Calculated properties

a-InGaZnO4, In atom (neighbours O at 2.08, 2.10, 2.16, 2.20 and 2.25 Å; nearest metal Ga at 2.92 Å; 5.0 Å from the defect) at an O vacancy (charge +1; the missing O was bonded to 3 In; nearest metals In at 1.9 Å, In at 2.0 Å, In at 2.2 Å, Zn at 3.1 Å and In at 3.2 Å)
functional: DFT (r2SCAN)
remark: not checked against measurements; a learned potential made the glass; it may ionize in a larger cell; this method's Ga and In couplings were 30 to 70% too small in two measured radicals; the isotropic part lacks core polarization; this form is never the stable one in HSE06
isotropic ¹¹⁵In hyperfine coupling: 140 MHz
principal ¹¹⁵In hyperfine value (smallest in size): 138 MHz
principal ¹¹⁵In hyperfine value (middle in size): 138 MHz
principal ¹¹⁵In hyperfine value (largest in size): 143 MHz

amorphous In-Ga-Zn-O (In:Ga:Zn = 2:3:1), In atom (neighbours O at 2.09, 2.11, 2.13, 2.21 and 2.32 Å; nearest metal In at 2.99 Å; 1.93 Å from the defect) at an O vacancy holding one H (charge 0; as H on metal; the missing O was bonded to 2 In, 1 Ga and 1 Zn; nearest metals In at 1.9 Å, In at 2.0 Å, In at 2.6 Å, In at 2.8 Å and Ga at 3.4 Å)
functional: HSE06 on r²SCAN geometries
remark: not checked against measurements; a learned potential made the glass; this method's Ga and In couplings were 30 to 70% too small in two measured radicals; the isotropic part lacks core polarization; this form is never the stable one in HSE06
isotropic ¹¹⁵In hyperfine coupling: 830 MHz
principal ¹¹⁵In hyperfine value (smallest in size): 782 MHz
principal ¹¹⁵In hyperfine value (middle in size): 784 MHz
principal ¹¹⁵In hyperfine value (largest in size): 924 MHz